Computed values

a substitutional fluorine impurity (F_O) in low-density (5.24 g cm⁻³) amorphous InGaZnO4 (fluorine incorporated as fluoride, bridging two gallium atoms at 1.92 and 1.94 Å, defect charge +1) was studied in r2SCAN meta-GGA (remark: a learned potential made the glass), where its highest harmonic vibrational frequency of the defect atoms (host fixed) equals 452 cm^-1 and its AIM charge q(F) of that atom equals -0.79 e.